DFT results

PbGe8C (R3m, #160) was studied in GGA-PBEsol, where its volume equals 22.2 A^3/atom. Within GGA-PBEsol, AuSnBi (P3m1, #156) is found to have a volume of 26.0 A^3/atom. Within r²SCAN, Ag2CdSnS2Se2 (Fmm2, #42) is found to have a volume of 26.2 A^3/atom. Within HSE, Cs2YbCl4 (I4/mmm, #139) (at 4.5 gigapascals) (remark: doubtful) is found to have a volume of 31.4 A^3/atom.